Calculated properties

## Li₅HfP₃ (space group #15)
LDA results
remark: doubtful: it includes the strain energy of another functional's geometry
enthalpy of formation: -0.8 eV/atom

## rhombohedral BaTiO3 (space group R3m), +3% biaxial strain in the (0001) plane
PBEsol results
theoretical direct gap Eg,dir: 2.951 eV
experiment: unstrained BaTiO3 (P4mm): smallest direct gap 3.05 eV (298 K, optical absorption)

## CoCu (space group #187)
PBEsol results
V/N: 11 Å³ per atom

## rock-salt ZnO (space group Fm-3m)
LDA results
enthalpy of formation: -1.6 eV/atom
experiment: ZnO (wurtzite, P63mc): formation enthalpy -83.2 kcal/mol